Ta migration by the interstitial mechanism in monoclinic ZrO2 in P21/c (path: the lowest for long-range travel along one line, charge +2) was studied in PBEsol (remark: not checked against measurements), where its migration barrier equals 2.54 eV.
An O atom (neighbours In at 2.02 Å (which has 4 O), In at 2.07 Å (5 O), In at 2.19 Å (5 O); 2.58 Å from the defect) at an O vacancy (charge +2; the missing O was bonded to 4 In; nearest metals In at 2.3 Å, In at 2.5 Å, In at 2.6 Å, In at 2.9 Å and In at 3.2 Å) in amorphous 3:2:1 indium-gallium-zinc oxide (1 eV broadening, energies calibrated against the measured ZnO peak) was studied in LAK with a full core hole on r2SCAN geometries (remark: such values missed their lab check; a learned potential made the glass), where its onset of the O K-edge absorption (where the cross-section reaches 0.25 Mb) equals 530.30 eV, its centroid of the O K-edge absorption (over 528 to 548 eV) equals 538.07 eV, its peak energy of the O K-edge absorption (1st of 4 peaks) equals 532.2 eV, its peak energy of the O K-edge absorption (2nd of 4 peaks) equals 536.2 eV, its peak energy of the O K-edge absorption (3rd of 4 peaks) equals 538.8 eV and its peak energy of the O K-edge absorption (4th of 4 peaks) equals 540.7 eV.
magnesium-doped SiGe (F-43m) with a dopant concentration of 7.3×10²⁰ atoms/cm³ (3.12% of the silicon replaced) (long-range-ordered alloy, regularly spaced neutral dopants, constrained to the pristine r2SCAN cell, no SO coupling) was studied in HSE06 on r2SCAN geometries (remark: not checked against measurements), where its calculated band gap of the undoped host equals 1.091 eV.
A Zr atom (bonded to 6 O at 2.01 to 2.47 Å; 4.5 Å from the defect's centre; 6.1 Å into the amorphous Hf0.5Zr0.5O2 from the interface) at interstitial H (charge -1; 3.0 Å into the amorphous Hf0.5Zr0.5O2 from the interface) in a stack of a-Hf$_{0.5}$Zr$_{0.5}$O$_{2}$-coated a-SiO$_{2}$ was studied in r2SCAN ΔSCF on HSE06 geometries (remark: atoms' shifts narrowly missed their lab check; one small model of the interface), where its core-level Zr 3d binding-energy shift (relative to the same atom without the defect) equals -0.13 eV.
a short-circuited Pt(111)/Hf$_{0.5}$Zr$_{0.5}$O$_{2}$(001)/Pt(111) capacitor with a polar Pca2_1 film (monodomain ordered-alloy ferroelectric 8 cation layers thick, fcc Pt constrained to its in-plane lattice, abrupt interfaces, polarization with respect to Fm-3m fluorite) was studied in PBEsol in Quantum ESPRESSO on r2SCAN+rVV10 geometries (remark: the same calculation in HSE06 missed its lab check; the electrode is strained by up to 5.7%; an electrode reconstructed), where its hole barrier (interface that the polarization points toward) equals 1.27 eV.
Within PBEsol on HSE06 geometries, Al on Si's site with added H (charge 0; 1.5 Å into the 4H-SiC from the interface at the Si face (0001) of 4H-SiC; nearest its centre are C at 0.9 Å, H at 2.0 Å and Al at 2.0 Å) in a stack of nitrided 4H-SiC/SiO$_{2}$ stack with (0001) and (000-1) interfaces (remark: atoms' shifts narrowly missed their lab check; one small model of the interface) is found to have an initial-state C 1s binding-energy shift caused by the defect (one atom 0.9 Å from the defect's centre) of -0.05 eV, an initial-state Si 2p binding-energy shift caused by the defect (one atom 2.0 Å from the defect's centre) of 0.06 eV, an initial-state Si 2p binding-energy shift caused by the defect (mean over 2 atoms 2.1 Å from the defect's centre) of 0.10 eV, an initial-state C 1s binding-energy shift caused by the defect (one atom 3.0 Å from the defect's centre, the lower in value of 2 sorts there) of -0.44 eV, an initial-state C 1s binding-energy shift caused by the defect (one atom 3.0 Å from the defect's centre, the higher in value of 2 sorts there) of -0.36 eV and an initial-state C 1s binding-energy shift caused by the defect (one atom 3.1 Å from the defect's centre) of -0.49 eV.
Within r2SCAN+rVV10 with HSE06 band edges + a hydrogenic model with r2SCAN's band mass, an Ag$_\text{i}$ center in 1T-HfS$_{2}$ in #164 (growth conditions chosen to minimise the dopant's formation energy, Ag chemical potential 0 eV referenced to the element) (remark: a lower state may be missing; not checked against measurements) is found to have a formation energy with Fermi level at valence band top (charge 0) of 0.96 eV.
Within r2SCAN-D4//rev-vdW-DF2, the sublimation K4(OSiMe3)4(s) → K4(OSiMe3)4(g) (molecular crystal in the F$\bar{4}$3c structure, primitive cell of 2 formula units) (remark: the same calculation in rev-vdW-DF2 missed its lab check on differences between like compounds) is found to have a static sublimation energy (no vibrations) of 177.3 kJ/mol, a sublimation enthalpy at 298 K of 170.2 kJ/mol and a D4 dispersion part of the static sublimation energy of 91.8 kJ/mol.